First-principles data

1. tungsten disilicide (WSi2) (I4/mmm, tetragonal), B_i diffusion, along [001], the fastest diffusion direction: RPBE + harmonic transition-state theory on rescaled r2SCAN geometries and vibrations (remark: not checked against measurements; most of the impurity would be trapped at vacancies, so a measured diffusivity would be lower) log10 of the diffusivity in m²/s (100 °C) -27.8, log10 of the diffusivity in m²/s (400 °C) -18.1, log10 of the diffusivity in m²/s (800 °C) -13.6, activation energy of diffusion (Arrhenius slope at 400 °C) 1.62 eV, log10 of the diffusion prefactor D0 in m²/s (400 °C) -6.0